Formula & Symmetry & Theory & net magnetization [μB/atom] \\
\hline
rhombohedral Sn2Co2Cu3Ag & R3m & PBEsol & 0.06 \\